Task: estimate the r2SCAN+rVV10 result for F-43m ZnS (110) with a Pnma MoO3 (100) overlayer.
Answer: work of separation 0.301 J m-2, minimum distance across the interface d_min 2.20 Å and interface dipole potential 0.363 eV

Q: What does r2SCAN+rVV10 give for F-43m ZnSe(110) on R-3m RbLaO2(10-14)?
A: The work of separation is 0.521 J m-2, the minimum distance across the interface d_min is 1.88 Å and the interface dipole potential is 1.75 eV.

Task: estimate the r2SCAN+rVV10 result for R-3c Al2O3 (01-12) with a Pnma YCrO3 (110) overlayer.
Answer: work of separation 2.16 J m-2, minimum distance across the interface d_min 1.77 Å and interface dipole potential -0.692 eV

Q: What does r2SCAN+rVV10 give for F-43m InAs (110) with a F-43m GaN (110) overlayer, lattice match 3?
A: The work of separation is 1.03 J m-2, the minimum distance across the interface d_min is 1.93 Å and the interface dipole potential is 0.331 eV.